DFT results

Task: estimate the RPBE result for an isolated Mo adatom on Co(0001) covered with 0.25 ML of I (remark: the adatom is metastable, as it's lower once it enters or rearranges the surface; functionals disagree on its spin; the added element's arrangement is assumed).
Answer: distance to the nearest Co atom (at its lowest site) 2.22 Å, height above the clean surface's outermost atom (at its lowest site) -0.52 Å, Bader charge (at its lowest site) 0.69 e and magnitude of its Hirshfeld spin moment (at its lowest site) 0.75 μB